{"compound": "Y3PdCu2", "space_group": "P4/mmm", "system": "neutral Cu vacancy, 24-atom cell, from the pure elements", "method": "r²SCAN", "formation energy [eV]": 1.01}
{"compound": "V2MoCr", "space_group": "P4/mmm", "system": "neutral vanadium vacancy, pure-element reservoirs, 32-atom supercell", "method": "PBEsol", "formation energy [eV]": 3.69}